Simulation summary

Formula; Space group; System; Theory; Remark; Result
Ti3MoCo2; P-3m1; -; r2SCAN; doubtful: it includes the strain energy of another functional's geometry; formation energy per atom -0.28 eV per atom
V5C4N; R-3m; -; PET-OMat-S (machine-learned potential); -; bulk modulus B_0 281 GPa
Ag2YAsO4; P2/m; on the lattice of Na2YAsO4; LDA; -; DOS within ~0.2 eV of E_F 0.043 states/eV per atom
MgLaPd; C2/m; at 2 GPa; r2SCAN; -; DOS within ~0.2 eV of E_F 0.765 states/eV per atom
W6NiGa; Pm-3; +3.6% biaxial strain in the (110) plane, other dimensions held; PET-MAD-S 1.6 (machine-learned potential); -; "energy difference ΔE with respect to the unstrained lattice 64.28 meV atom⁻¹; average in-plane stress (tensile positive) 18.26 GPa"
C6H9N5Pd; P-1; at 4 GPa; HSE06+D3(BJ); -; calculated bandgap 4.35 eV
Hf2Ir3CuSi4; P-4m2; -; optB86b-vdW; -; formation energy per atom -0.70 eV per atom
BaAgPO4; I-4; -; r2SCAN; -; median optical transition energy E_med 11.00 eV
Sn5CdTe6; C2/m; +2% uniaxial strain along [010]; r2SCAN; -; cell volume per atom 31.8 Å3/atom
Pt2Tl3; P-3m1; -; r2SCAN+SOC; -; formation energy per atom -0.03 eV per atom
VW3O8; Pmmm; -; r2SCAN; doubtful: the cells may be in different spin or electronic states, so their differences needn't come from the stated change; relative energy vs. Immm ordering 57.33 meV atom⁻¹
Ru2Ge; P63/mmc; -; PET-OMat-S (machine-learned potential); without LO-TO splitting; highest-frequency Γ mode without LO–TO splitting 249 cm^-1